Calculated properties

CaGaGe in P63/mmc, Si substituting for Ge, 1 in 12 | DFT-PBE (remark: doubtful: it includes the strain energy of another functional's geometry) | substitution energy: 0.26 eV
(11-20) AlGa2P2Sb surface in P3m1, No. 156, 6.1 Å thick layer | hybrid DFT (HSE06) | electron affinity: 4.70 eV
(11-20) C2SiW surface in P63mc, No. 186, 6.2 Å thick layer | MACE-MPA-0 (machine-learned potential) | surface energy: 2.19 J/m2
GeO4Sn in Pnc2, No. 30 | rev-vdW-DF2 | volume: 11.0 Å³/atom
CdCl2, sheet | DFT (r2SCAN) | lattice constant a: 3.849 Å | height between the outermost atoms: 2.889 Å
NaLiH4O2Cl2 in Cmcm | SevenNet-0 (machine-learned potential) | elastic Debye temperature: 342.8 K
lithium titanium fluoride Li2TiF6 in P42/mnm, No. 136, (001)-oriented surface, 4.5 Å thick layer | DFT (r2SCAN) | ionization energy: 8.89 eV
(11-20) AsGaInN surface in P3m1, No. 156, 5.6 Å thick layer | DFT (LDA) (remark: doubtful: it includes the strain energy of another functional's geometry) | surface energy: 0.44 J/m2